Simulation summary

Within DD-r²SCANH with spin-orbit coupling, MgTeO3·6H2O (R3, no. 146) is found to have a calculated band gap of 7.78 eV.
Within r²SCAN, Cu1 Gd1 Ge1 (P6_3/mmc, no. 194) is found to have a calculated band gap of 0.00 eV.
Within HSE06 with spin-orbit coupling, Au3 Cs3 Sb2 (Cmcm, no. 63) is found to have a calculated band gap of 1.71 eV.
CsBaFe2O3N (P-1) was studied in r²SCAN, where its calculated band gap equals 2.06 eV.
As4 Mo5 (I4/m, no. 87) was studied in r²SCAN, where its calculated band gap equals 0.00 eV.
Within HSE, KAlO2 (P212121) is found to have a calculated band gap of 5.88 eV.
Within HSE, cubic caesium silver bismuth chloride is found to have a calculated band gap of 2.82 eV. Experiment gives it a band gap of 2.77 eV (elpasolite (double perovskite), powder, indirect).
AlHSe (C2) was studied in r²SCAN+rVV10, where its calculated band gap equals 3.13 eV.
Within r²SCAN, Be1 Hf1 Pt1 (Pnma, no. 62) is found to have a calculated band gap of 0.00 eV.
Within r²SCAN, Ca2 Ge1 Li1 (Fm-3m, no. 225) is found to have a calculated band gap of 0.00 eV.
Sr2ZnBi2 (Pmmn) was studied in r²SCAN, where its calculated band gap equals 0.00 eV.
Within r²SCAN+rVV10, caesium auride (Fm-3m, no. 225) is found to have a calculated band gap of 2.14 eV. Measurements on CsAu (Pm-3m) find an optical gap of 2.5 eV (strong excitonic absorption threshold, weaker absorption at lower energies, optical absorption).
Within r²SCAN+rVV10, arsenious oxide (Fdd2, no. 43) is found to have a calculated band gap of 3.78 eV. Experimentally, As2O3 (phase not stated) has a band gap of 4.0 eV.
B4 Si1 V3 (P-6m2, no. 187) was studied in r²SCAN, where its calculated band gap equals 0.00 eV.
Lu1 Na1 Te2 (Fd-3m, no. 227) was studied in GGA-PBE, where its calculated band gap equals 1.30 eV.
Al1 Ge1 Y1 (Cmcm, no. 63) was studied in r²SCAN, where its calculated band gap equals 0.00 eV.
Nb6 Rh1 Sb1 (Pm-3, no. 200) was studied in GGA-PBE, where its calculated band gap equals 0.00 eV.
Ag1 Hg1 Sb1 Se3 (Cmc2_1, no. 36) was studied in HSE, where its calculated band gap equals 1.01 eV.
Ag1 F6 Mg2 Tl1 (Fm-3m, no. 225) was studied in HSE, where its calculated band gap equals 4.00 eV.
Au1 Rb1 Te1 (Pmma, no. 51) was studied in GGA-PBE, where its calculated band gap equals 1.40 eV.
I2 Sb2 Si1 Ta4 (C2/m, no. 12) was studied in HSE, where its calculated band gap equals 0.00 eV.
Within HSE, F3 O4 Ta2 Tl1 (I4/mcm, no. 140) is found to have a calculated band gap of 4.09 eV.
Ag1 Ga1 I4 (Pmn2_1, no. 31) was studied in HSE, where its calculated band gap equals 3.19 eV.
Within r²SCAN+rVV10, Au2 Bi1 K1 (P4/nmm, no. 129) is found to have a calculated band gap of 0.55 eV.